Simulation summary

Calculations on an O atom (bonded to 1 In and 3 Zn at 1.97 to 2.15 Å) in amorphous In-Zn oxide (In:Zn = 1:2) (defect-free, quenched sample 5) with r²SCAN with semicore states (remark: such values missed their lab check; a learned potential made the glass) yield a C_Q (e²qQ/h) of ¹⁷O of 2.04 MHz.
Calculations on the reaction Si2H6* → SiH3SiH2* + H* on Ru/Si-terminated CsCl-type RuSi(110) precovered with 6.2 CO per nm² (0.97 nm² cell) with harmonic transition-state theory on optB88-vdW//rev-vdW-DF2 (remark: the same calculation in rev-vdW-DF2 missed its lab check on clean surfaces' barriers; the saddle has no imaginary mode on a rigid slab; any barrier to entering the layer is left out) yield a common logarithm of the reaction probability per surface collision from the gas phase at 300 °C, layer blocking not included of -1.4.
Calculations on Sc on Ti's site in anatase TiO2 (I41/amd) (net spin 1 μB at charge 0 and 0 μB at charge -1) with DD-r²SCAN (remark: the same atoms are lower as another defect; such values missed their lab check) yield a vertical optical emission energy, conduction band to defect, charge 0 before capture of 1.48 eV.
With ωB97M-V/SMD//B3LYP-D4 with no outer waters, we obtain for aqueous [Bi(C6H6O7)(H2O)5]⁺ (distorted dodecahedral, singlet, ligand bound by 1 alcohol OH and 2 carboxyl O, protonated at carboxyl O and coordinated alcohol O; ligand, in any protonation state: citrate) a ligand carboxyl O–Bi Wiberg bond order of 0.39, a Wiberg bond order from bismuth to the ligand's alcohol OH of 0.22, a lowest Bi–O(H2O) WBI of 0.15 and a largest Wiberg index between bismuth and any aqua ligand of 0.23.
With hybrid DFT (HSE06), we obtain for an N dangling bond back-bonded to two Si with F added, near the interface of Si$_3$N$_4$ with the polar faces of Al$_{0.25}$Ga$_{0.75}$N (a-Si$_3$N$_4$, 3.3 Å from interface 1 on metal-polar Al$_{0.25}$Ga$_{0.75}$N(0001)) (remark: one site in one model; the passivant doesn't stay bonded at the defect; the defect moves or rebonds away from this site) a total spin magnetization in charge state -2 of 0.00 μB, a nearest-neighbor distance of the F atom, to Si, charge state -2 of 1.711 Å and an IAO atomic charge of F for the defect in charge state -2 of -0.59 e.
Calculations on the reaction SiClI2* → SiI2* + Cl* on Mo/Si-terminated tetragonal MoSi2(110) with optB88-vdW//rev-vdW-DF2 (remark: the same calculation in rev-vdW-DF2 missed its lab check) yield an activation barrier relative to the adsorbed reactant of 0.49 eV.
Calculations on a Co interstitial defect in sinoite (disilicon dinitride oxide) (most stable configuration on the diffusion path) with hybrid DFT (HSE06) (remark: a rival form or path lies close; not checked against measurements) yield a relaxation volume at charge +1, Fermi level at the top of the valence band of -5.3 Å^3 and an Ω$_{rel}$ for q = +1 with E$_F$ at the conduction-band minimum of 3.9 Å^3.
Calculations on the reaction GeCl3* → GeCl2* + Cl* (decomposition of an adsorbed fragment; the group's Cl moves to a surface Ge atom that is two bonds from its site, and its Ge atom bonds to a surface Ge atom that is two bonds from its site) at the two atoms of one dimer (Ge-GeCl3 and Ge-Cl) on Ge(001)-(2×1), bare except at the reaction site (A = 2.56 nm² per surface cell) with r²SCAN+rVV10 (remark: not checked against measurements; a state with two lone dangling bonds may have a lower, spin-polarized form; other bonds change too) yield a reaction energy, E(products) − E(reactants) of -0.13 eV.
With r²SCAN+rVV10, we obtain for the reaction Ge-O-H* + SiCl4 → Ge-O-SiCl3* + HCl (next cycle's ligand exchange; following O-H* + GeCl4 → O-GeCl3* + HCl and then O-GeCl3* + H2O → O-GeCl2(OH)* + HCl and then O-GeCl2(OH)* + H2O → O-GeCl(OH)2* + HCl and then O-GeCl(OH)2* + H2O → O-Ge(OH)3* + HCl; the grafted Ge is bonded to one O of the surface) on SiO$_2$(101) (α-cristobalite, 4.9 single silanols/nm²) (in-plane supercell area of 1.63 nm²) a ZPE correction to the activation energy relative to the adsorbed state of -0.04 eV, a zero-point energy of the transition state relative to that of the isolated reactants of -0.03 eV, a zero-point energy correction to the adsorption energy before reaction of 0.01 eV and a ΔZPE (separated reactants → separated products) of -0.12 eV.
With hybrid DFT (HSE06), we obtain for interstitial O near the interface of SiO2 on Si(111) (0.7 Å into the Si from interface 1, bonded to 2 Si at charge 0, bonded to 2 Si at charge -2) (remark: one site in one model; one charge is only metastable; its rebonding leaves an atom further out short of a bond; this method missed its lab check; includes rebonding) a vertical charge transition level above the Si VBM (charge -1 → 0) of 0.41 eV, a Franck-Condon relaxation energy in charge state 0 after the vertical transition from -1 of 3.17 eV and a ΔQ = (Σ m$_i$ ΔR_i²)^½ between charge states 0 and -1 of 11.0 amu^½ Å.
With r²SCAN+rVV10//rev-vdW-DF2, we obtain for H$_2$O adsorbed on Cl-precovered Ir(111) with 7.8 Cl atoms per nm² (in-plane cell area 1.03 nm²) (remark: the same calculation in rev-vdW-DF2 missed its lab check on clean surfaces; the layer rearranges into a higher form than its reference, and a lower one may exist; the search may have missed a lower arrangement of the layer) an adsorption energy (negative values indicate binding) of -1.04 eV and a ΔΔE_ads vs. clean surface (positive = weaker binding) of -0.34 eV.
Calculations on interstitial N in aluminium nitride (charge -1, Cs symmetry, local vibrational mode: the only one, an asymmetric N-N-Al stretch) with HSE06 at r²SCAN's lattice yield a vibrational frequency in the harmonic approximation of 1162 cm^-1.
Calculations on a surface O atom (bonded to H and Zn, and to Sn of the adsorbate; donating an H bond to O; 0.5 Å above the adsorbate-free surface's top heavy atom) beside the adsorbed product of the step O-Sn(NMe2)3* + H2O → O-Sn(NMe2)2(OH)* + HNMe2 (earlier: Sn(NMe2)4 binds at O-H and loses NMe2 as HNMe2) on hydroxylated wurtzite ZnO(0001), with 5.6 bridging OH per nm² (coverage 0.92 per nm²) with HSE06 ΔSCF on r²SCAN+rVV10 geometries (remark: its lab check passed, but had no case like this; the slab has an unscreened polarization field; the slab's own field lowers the top's lines by roughly 0.2 eV against the substrate's; the product may have lower forms) yield an O 1s core-level binding energy (CLBE, from the surface's pre-adsorption vacuum level, aligned to one measured peak) of 534.50 eV and an O 1s core-level shift with respect to the substrate line of 1.38 eV.
With CCSD(T)//ωB97X-D3(BJ), we obtain for e⁻ + BBr$_3$(OC4H8) → [BBr$_2$(OC4H8)]⁺ + Br⁻ + e⁻ in the gas phase (thf: tetrahydrofuran) (remark: not checked against measurements) a thermochemical reaction threshold ΔE(0 K) of 5.85 eV.
Calculations on diffusion of interstitial Hf in indium monophosphide (path: the lowest for long-range travel, charge +2) with DFT (r2SCAN) (remark: this method missed its lab check) yield an activation volume for migration (positive when the barrier increases with pressure) of -4.2 Å^3, a dE_m/dε for in-plane biaxial strain, (001) plane (ε > 0 in tension, min. over orientations) of 14 meV/%, a dE_m/dε for in-plane biaxial strain, (001) plane (ε > 0 in tension, max. over orientations) of 21 meV/%, a smallest signed change in migration barrier per unit tensile strain over all orientations, uniaxial stress along [110] of -17 meV/% and a largest (most positive) strain coefficient of the migration energy among orientations, under uniaxial tension along [110] of 30 meV/%.
With r²SCAN with semicore states, we obtain for an O atom (bonded to 3 Ga at 1.89 to 2.03 Å) in amorphous In-Ga oxide (In:Ga = 1:5) (defect-free, quenched sample 4) (remark: such values missed their lab check; a learned potential made the glass) a C_Q (e²qQ/h) of ¹⁷O of 5.76 MHz.
With DFT (PBEsol), we obtain for a 4-atom Cu cluster on Si(110), with one H on each top Si atom (lowest form found, unreacted with the surface) (remark: the same calculation in r2SCAN+rVV10 missed its lab check; includes a change of depth between the clusters; rests on an intact structure that is metastable against reacting with the surface) a fragmentation energy into adsorbed clusters of 2 and 2 atoms of 1.55 eV.
Calculations on the aqueous reaction with reactants S(O)$_2$(OH)(OOH) and SiF(OH)$_2$(CH$_2$SiH$_3$) and products H$_2$SO$_4$ and SiF(OH)$_2$(OCH$_2$SiH$_3$) (1 mol dm⁻³ in pure water, undissociated forms, no explicit solvent) with r²SCAN-D4/SMD//B3LYP-D4 (remark: checked against only a few measurements) yield a reaction Gibbs energy Δ$_r$G at 25 °C of -311.3 kJ mol⁻¹.
With r²SCAN+rVV10, we obtain for the reaction N-H* + Zr(OMe)4 → N-Zr(OMe)3* + MeOH (first ligand exchange) on β-Si3N4(0001) with 6.0 NH2 and 6.0 NH per nm² (1.50 nm² cell) a ZPE correction to the activation energy relative to the adsorbed state of -0.11 eV, a zero-point energy of the transition state relative to that of the isolated reactants of -0.08 eV, a zero-point energy correction to the adsorption energy before reaction of 0.03 eV and a ΔZPE (separated reactants → separated products) of -0.03 eV.
Calculations on Tc on Al's site in alpha-Al2O3 (R-3c) (net spin 3 μB at charge +1 and 2 μB at charge 0) with hybrid DFT (HSE06) (remark: such energies were too low in their lab check) yield a vertical optical emission energy, conduction band to defect, charge +1 before capture of 3.10 eV, a vertical excitation energy from the defect level to the CBM, initial charge state 0 of 5.21 eV, a vertical photoluminescence energy for hole capture at charge 0 of 2.90 eV and a vertical optical ionization energy, hole to the valence band, initial charge state +1 of 5.02 eV.
With LC-ωPBE-D3(BJ)/SMD//B3LYP-D4, we obtain for the reaction of H$_3$PO$_4$ with TaO(OH)$_2$–OTaO(OH)$_2$ (model compound for Ta$_2$O$_5$) that cleaves the Ta–O linkage in aqueous solution (1 further explicit water, 1 mol/L etchant, metal-first pathway (the new group binds the metal first)) (remark: this method missed its lab check; the metal has fewer neighbors than in many solids, so may react far more easily than its film; the metal may hold too few waters; ωB97M-V's barriers on metals are below measured ones; forms with a further bridge, which can be much lower, were left out) an activation free energy at 25 °C (largest rise from the reactants or any earlier minimum) of 65.4 kJ mol⁻¹ and a log10 of the Eyring rate constant per bond (s⁻¹) at 25 °C and 1 M etchant of 1.3.
With harmonic transition-state theory on RPBE//rev-vdW-DF2, we obtain for the elementary step AlH(CH$_3$)$_2$* → Al(CH$_3$)$_2$* + H* on CoAl(110) (Al/Co termination, CH$_2$CHCH$_2$ precoverage 3.3 nm⁻²) (in-plane cell area 0.91 nm²) a log10(k$_1$/s⁻¹), forward step, T = 200 °C of 11.4, a log10(k$_1$/s⁻¹), forward step, T = 300 °C of 11.7, a log10(k$_1$/s⁻¹), forward step, T = 400 °C of 11.9, a common logarithm of the rate constant of the back reaction in s⁻¹ per site, at 300 °C and unit coverages of 7.8 and a common logarithm of the reaction probability per surface collision from the gas phase at 300 °C, layer blocking not included of 0.0.
Calculations on Si-O bond cleavage in the Si(OH)$_3$-OC$_2$H$_5$ cluster model of deposited SiO$_2$ by H$_3$PO$_4$ in aqueous solution (3 additional explicit water molecules, 1 M etchant, associative mechanism) with ωB97M-V/SMD//B3LYP-D4 (remark: this method missed its lab check) yield a reactant complex (RC) electronic energy relative to infinitely separated reactants of -57.6 kJ mol⁻¹, an electronic energy ΔE of transition state 1 (hydrogen transfer and Si–O bond formation) referenced to the free reactants of -4.2 kJ mol⁻¹, an electronic energy of INT (adduct) relative to infinitely separated reactants of -32.0 kJ mol⁻¹, an electronic energy ΔE of the second TS (rupture of the Si–O bond) measured from the separated reactants of -18.3 kJ mol⁻¹ and an electronic energy ΔE of the product complex referenced to the free reactants of -62.6 kJ mol⁻¹.
Calculations on the Li-Sn pair (Li$_{\mathrm{i}}$–Sn$_{\mathrm{Hf}}$) in m-hafnium(IV) oxide (M$_{tot}$ = 1 μ_B at q = 0, M$_{tot}$ = 0 μ_B at q = -1, metastable state at q = 0) with DFT (r2SCAN) (remark: one charge is never the lowest (negative U)) yield a ΔQ in the one-dimensional configuration coordinate diagram (0/-1) of 2.07 amu^½ Å and a maximum atomic displacement between charge states 0 and -1 of 0.20 Å.